AlBN2 in Pmn2_1, -1% (001) biaxial strain
functional: BEEF-vdW
energy relative to the unstrained cell: 3.163 meV/atom
mean in-plane stress, positive in tension: -6.068 GPa

AlAg5 in P4/mmm, -1.5% axial strain in the [100] direction
functional: EAM (force field)
energy relative to the unstrained cell: 1.150 meV/atom
uniaxial stress, positive in tension: -1.511 GPa

Al2BAs3 in P3m1, +1% biaxial strain in the (0001) plane
functional: PBEsol+D3
energy relative to the unstrained cell: 1.977 meV/atom
mean in-plane stress, positive in tension: 1.666 GPa

HgCd3S2Te2 in P3m1, +1% axial strain in the [0001] direction
functional: AM05
energy relative to the unstrained cell: 0.530 meV/atom
uniaxial stress, positive in tension: 0.592 GPa